DFT results

Calculations on orthorhombic lithium orthotantalate (Pmn2$_{1}$) with r2SCAN meta-GGA (remark: doubtful) yield a harmonic average of the effective mass of holes over crystal directions of 3.587 m₀.
With r2SCAN+D3(BJ), we obtain for Na2O (Fm-3m) (+3% shear strain between [001] and [110]) (remark: doubtful) a harmonic average of the effective mass of holes over crystal directions of 1.821 m₀.
With DFT (PBE), we obtain for CdZnGa4O8 (F-43m) (remark: doubtful) a harmonic average of the effective mass of holes over crystal directions of 2.099 m₀.
With DFT-LDA, we obtain for trigonal AlBN$_{2}$ (P3m1) (-1% biaxial strain in the (0001) plane) a harmonic average of the effective mass of holes over crystal directions of 0.872 m₀.
With r2SCAN meta-GGA, we obtain for orthorhombic PbCaTi$_{2}$O$_{6}$ (Pmm2) (remark: doubtful) a harmonic average of the effective mass of holes over crystal directions of 1.387 m₀.
Calculations on W4Se7S (Cm) with GFN1-xTB (tight binding) yield a harmonic average of the effective mass of holes over crystal directions of 0.791 m₀.
With DFT (PBEsol), we obtain for cubic ordered CdTe$_{0.25}$S$_{0.75}$ (P$\bar{4}$3m) (+2.4% uniaxial strain along [111]) a harmonic average of the effective mass of holes over crystal directions of 0.201 m₀, a strain energy of 2.812 meV/atom and a σ$_{uniaxial}$ (tensile > 0) of 1.514 GPa.
Calculations on Ga2SeS (R3m) with r2SCAN+D3(BJ) yield a harmonic average of the effective mass of holes over crystal directions of 0.397 m₀.
Calculations on GaAl5As6 (Pmm2) (+3% biaxial strain in the (001) plane) with GLLB-SC yield a harmonic average of the effective mass of holes over crystal directions of 0.227 m₀.
Calculations on CaZn3O4 (I-42m) with PBE+D4 yield a harmonic average of the effective mass of holes over crystal directions of 1.041 m₀.
With vdW-DF-cx, we obtain for BaSr2Sn3O9 (P4/mmm) (remark: doubtful) a harmonic average of the effective mass of holes over crystal directions of 1.084 m₀.
With DFT-LDA, we obtain for Ga4SeS3 (P3m1) (+1.5% biaxial strain in the (0001) plane, other dimensions held) a harmonic average of the effective mass of holes over crystal directions of 0.278 m₀.
With DFT (PBEsol), we obtain for trigonal ordered MgS$_{0.5}$Se$_{0.25}$Te$_{0.25}$ (P3m1) a harmonic average of the effective mass of holes over crystal directions of 0.470 m₀.
Calculations on orthorhombic ordered Sn$_{0.5}$Ge$_{0.5}$N (Ima2) (+0.5% biaxial strain in the (001) plane) with DFT (PBEsol) yield a harmonic average of the effective mass of holes over crystal directions of 0.558 m₀, a strain energy of 0.338 meV/atom and a mean in-plane stress (negative in compression) of 1.173 GPa.
With GLLB-SC, we obtain for orthorhombic Ga$_{2}$AlN$_{3}$ (Cmc2$_{1}$) (-2.4% biaxial strain in the (001) plane, other dimensions held) a harmonic average of the effective mass of holes over crystal directions of 0.754 m₀.
With PBE+D4, we obtain for rhombohedral aluminum oxide (R3m) a harmonic average of the effective mass of holes over crystal directions of 0.778 m₀.
Calculations on orthorhombic GaY$_{5}$N$_{6}$ (Amm2) with r2SCAN meta-GGA yield a harmonic average of the effective mass of holes over crystal directions of 0.390 m₀.
With DFT (PBEsol), we obtain for rhombohedral InGaO$_{3}$ (R$\bar{3}$) (at 4 GPa) (remark: doubtful) a harmonic average of the effective mass of holes over crystal directions of 1.701 m₀.
With PW91, we obtain for rhombohedral Li$_{2}$NbSbO$_{6}$ (R3) (on the lattice of Li2NbBiO6) a harmonic average of the effective mass of holes over crystal directions of 3.140 m₀.
With DFT (PBE), we obtain for tetragonal Ba$_{2}$SnTiO$_{6}$ (P4/mmm) a harmonic average of the effective mass of holes over crystal directions of 1.108 m₀.
With DFT (PBEsol), we obtain for Cu4TiS4 (I-42m) a harmonic average of the effective mass of holes over crystal directions of 1.406 m₀.
Calculations on monoclinic GeSi$_{2}$O$_{6}$ (C2) (+2% biaxial strain in the (001) plane) with DFT (PBEsol) (remark: doubtful) yield a harmonic average of the effective mass of holes over crystal directions of 3.183 m₀.
Calculations on tetragonal ordered Ga$_{0.5}$Al$_{0.5}$P$_{0.25}$As$_{0.75}$ (P$\bar{4}$m2) (+1% biaxial strain in the (001) plane, other dimensions held) with optB88-vdW yield a harmonic average of the effective mass of holes over crystal directions of 0.175 m₀.
Calculations on orthorhombic ordered Mg$_{0.5}$Zn$_{0.5}$O (Pmc2$_{1}$) (+1.6% uniaxial strain along [100]) with DFT (PBEsol) yield a harmonic average of the effective mass of holes over crystal directions of 1.029 m₀, a strain energy of 1.133 meV/atom and a σ$_{uniaxial}$ (tensile > 0) of 1.898 GPa.